Simulation summary

orthorhombic Ag3 Au5 Sn1 (space group Imm2)
functional: optB88-vdW
remark: doubtful: it includes the strain energy of another functional's geometry
energy of mixing ΔE_mix (reference states: Ag8Sn and Au8Sn, both in space group I4/mmm): -51.09 meV per atom